Task: estimate the r²SCAN+D3(BJ)-ATM+SOC result for the (010) surface of Sc6Ge2PTe3 [C2/m] (17.7 Å film).
Answer: vacuum work function 3.99 eV

Task: estimate the HSE06 result for a (100) thin film of W<sub>8</sub>Nb (slab thickness of about 10 Å).
Answer: vacuum work function 4.33 eV

Task: estimate the v2-sregTM result for CuSbSe(100) surface [Pmn2<sub>1</sub>] (7.7 Å thick layer).
Answer: vacuum work function 4.68 eV

Task: estimate the rev-vdW-DF2 result for In<sub>4</sub>PdIrBa<sub>2</sub>(010) surface [Amm2] (9.0 Å thick layer).
Answer: vacuum work function 3.52 eV

Q: What does HSE06 give for the (100) surface of U2W [I4/mmm] (6.8 Å film)?
A: The vacuum work function is 3.51 eV.

Q: What does PBEsol give for Al<sub>2</sub>CoTi(11-20) surface [R3m] (8.5 Å thick layer)?
A: The vacuum work function is 3.58 eV.

Task: estimate the LDA result for the (311) surface plane of NiGe<sub>2</sub> (nickel digermanide) [Fm-3m] (8.5 Å thick layer).
Answer: vacuum work function 4.95 eV

Task: estimate the r2SCAN result for Ti<sub>3</sub>Zr<sub>2</sub>N<sub>5</sub>(010) surface [Immm] (6.6 Å thick layer).
Answer: vacuum work function 2.48 eV

Q: What does r2SCAN give for L12-ordered Cu<sub>3</sub>Ag(111) surface (8.6 Å thick layer)?
A: The vacuum work function is 4.71 eV.

Q: What does r2SCAN give for Ni<sub>3</sub>PdPtFe<sub>5</sub>(110) surface [P4mm] (7.3 Å thick layer)?
A: The vacuum work function is 4.66 eV.

Q: What does HSE06 give for Y<sub>3</sub>MgN(10-10) surface [R-3c] (5.9 Å thick layer)?
A: The vacuum work function is 2.96 eV.

Q: What does BEEF-vdW give for In<sub>2</sub>AuPd(10-10) surface [P-3m1] (10.9 Å thick layer)?
A: The vacuum work function is 4.14 eV.

Q: What does HSE06 give for Ni<sub>2</sub>RhFe(100) surface [I4/mmm] (3.6 Å thick layer)?
A: The vacuum work function is 4.54 eV.

Q: What does rMS-RPBEl give for a neutral missing W atom (v<sub>W</sub>) in a sheet of MoWSeTe<sub>3</sub> (supercell size: 36 atoms) (remark: doubtful)?
A: The vacuum work function is 4.56 eV.

Q: What does r²SCAN+SOC give for InAu(10-10) surface [P6<sub>3</sub>/mmc] (14.9 Å thick layer)?
A: The vacuum work function is 3.98 eV.

Q: What does LDA give for a two-dimensional (2D) nanosheet of Sn<sub>3</sub>V<sub>2</sub>Se<sub>10</sub> [C2/m] (1 monolayer)?
A: The vacuum work function is 5.71 eV.

Task: estimate the HSE12s+SOC result for Rh<sub>2</sub>BaGeP(100) surface [I4mm] (8.0 Å thick layer).
Answer: vacuum work function 3.86 eV

Q: What does HISS give for SnAgNb<sub>4</sub>C<sub>2</sub>(11-20) surface [P-6m2] (4.8 Å thick layer)?
A: The vacuum work function is 3.98 eV.

Q: What does r2SCAN give for the (001) surface of CaZnSn [Pnma] (11.9 Å film)?
A: The vacuum work function is 2.49 eV.

Task: estimate the LDA result for a (100) thin film of AlIr<sub>4</sub> (approx. thickness: 9 Å, orientation: {310} (parent cubic basis), substitution: Pt for outermost Ir).
Answer: vacuum work function 5.34 eV

Task: estimate the vdW-DF3-opt1 result for Ga<sub>2</sub>NiV(110) surface [P4/mmm] (7.7 Å thick layer).
Answer: vacuum work function 4.64 eV

Task: estimate the r2SCAN result for a (101) thin film of PdPt<sub>4</sub>Fe (≈11 Å thick, Pt → Co substitution at the outermost Pt sites).
Answer: vacuum work function 4.38 eV

Q: What does PBEsol give for ZnSc<sub>2</sub>(100) surface [Pnma] (6.1 Å thick layer)?
A: The vacuum work function is 2.95 eV.

Q: What does HISS give for the (110) surface of Sc4NiCu3 [P4/mmm] (4.5 Å film)?
A: The vacuum work function is 3.42 eV.

Task: estimate the PBEsol result for IrTi<sub>2</sub>O<sub>5</sub>(001) surface [C2/m] (9.7 Å thick layer).
Answer: vacuum work function 3.34 eV

Task: estimate the r2SCAN result for AgPdSrSi<sub>2</sub>(100) surface [I-4m2] (6.5 Å thick layer).
Answer: vacuum work function 3.85 eV

Q: What does mBEEF give for the (10-11) surface of BaCa2Mg2Sn2 [R-3m] (4.3 Å film)?
A: The vacuum work function is 3.37 eV.

Q: What does HSE12s give for the (110) surface of YHfCu4 [P4/mmm] (9.4 Å film)?
A: The vacuum work function is 3.76 eV.

Task: estimate the HSE06 result for a (001) thin film of Ag<sub>4</sub>Zr (approx. thickness: 14 Å, orientation: {110} (parent cubic basis), substitution: Au for outermost Ag).
Answer: vacuum work function 3.90 eV

Q: What does r2SCAN give for the (010) surface of CoAsS [Pmn21] (18.1 Å film)?
A: The vacuum work function is 4.65 eV.

Task: estimate the PBEsol result for RuMoGe<sub>4</sub>(010) surface [P2<sub>1</sub>/m] (3.5 Å thick layer).
Answer: vacuum work function 4.64 eV

Task: estimate the HSE06 result for the (010) surface of Hf2TiCrC4 [C2/m] (6.3 Å film) (remark: doubtful).
Answer: vacuum work function 3.32 eV